Simulation summary

crystal & symmetry & functional & mean interatomic distance between magnesium and its 6 nearest neighbouring atoms [angstrom] & mean interatomic distance between cadmium and its 6 nearest neighbouring atoms [angstrom] \\
\hline
Mg3CdZn2O6 & Cm & DFT-PBEsol & 2.149 & 2.247 \\